Within harmonic transition-state theory on RPBE//rev-vdW-DF2, CCHCHCHCHC(a) → CCHCHCCHC(a) + H(a) on the Ru(10-11) facet is found to have a log10 of the forward rate coefficient in s⁻¹ at 200 °C of 11.3, a log10 of the forward rate coefficient in s⁻¹ at 300 °C of 11.7, a log10 of the forward rate coefficient in s⁻¹ at 400 °C of 11.9 and a 300 °C reverse rate constant per site at unit coverages, log10(k/s⁻¹) of 6.8. Within harmonic transition-state theory on rev-vdW-DF2, the reaction SiF* + H* → HF* + Si* on Mo(110) (remark: this method missed its lab check on barriers) is found to have a log10(k_f/s⁻¹) at 200 °C, per site at unit coverages of -12.8, a log10(k_f/s⁻¹) at 300 °C, per site at unit coverages of -8.2, a log10(k_f/s⁻¹) at 400 °C, per site at unit coverages of -4.9 and a 300 °C reverse rate constant per site at unit coverages, log10(k/s⁻¹) of 7.5.